bare C54-TiSi2(001), Cl atom (bonded to Si, and to Ti of the surface; one of 2 alike) of intact adsorbed SiCl2, coverage 0.64 per nm²
functional: PBEsol ΔSCF on r2SCAN+rVV10 geometries
remark: not checked against measurements; the thin slab distorts; the surface is metastable, as it has a lower form; at best metastable, as a reacted form is lower
ΔBE(Cl 2p3/2) vs. Cl bonded to Si in SiCl<sub>2</sub>(g) (adsorbate-free surface work function Φ added): -2.78 eV

bare bixbyite In2O3(111), Cl atom (in Cl3Si; bonded to Si; Cl-Si 2.10 Å) of reacted SiCl4 (split into Cl3Si (on O) and Cl (on In)), coverage 0.56 per nm²
functional: PBEsol ΔSCF on r2SCAN+rVV10 geometries
remark: not checked against measurements; other products may be lower
Cl 2p3/2 binding energy minus that of Cl bonded to Si in gaseous SiCl<sub>4</sub>: -0.99 eV